First-principles data

| Compound | System | Method | Remark | Average bond length around Hg [Å] | Deviation of the mercury position from the ideal site [Å] | ⟨dNN⟩ of the replaced atom in the pure host [Å] |
|---|---|---|---|---|---|---|
| GaAs (F-43m) with Hg on 1.56% of the Ga sites (3.4×10²⁰ cm⁻³) | periodic array of neutral dopants, at the undoped r2SCAN lattice, site symmetry -43m | r2SCAN | not checked against measurements | 2.579 | 0.00 | 2.454 |